First-principles data

Crystal & Case & Functional & Remark & Result \\
\hline
low-density a-SiO$_{2}$ & one CO2 molecule, guest at the saddle point in one glass model's migration bottleneck, inside a ring with 9 Si and 9 O members, centred 2.83 Å from the nearest atom before gas insertion, tightest contact C to O 2.89 Å & r2SCAN+rVV10 & the glass is a bond-switching model & 7th highest harmonic normal-mode frequency of the gas species with the glass network fixed 90 cm⁻¹; 8th highest harmonic normal-mode frequency of the gas species with the glass network fixed 90 cm⁻¹ \\
organosilica glass (SiCOH) with Si:CH3 = 3:2 (model composition Si$_{27}$C$_{18}$O$_{45}$H$_{54}$) & one Ar atom, transition state with closest guest–host pair Ar···H at 2.66 Å, in one cell's bottleneck centred 1.14 Å from the nearest atom of the glass without the guest & r2SCAN+rVV10 & the glass is a bond-switching model & maximum guest harmonic frequency in the frozen-host approximation 150 cm⁻¹; ω$_{harm}$ of the guest (2nd highest mode, fixed host) 100 cm⁻¹ \\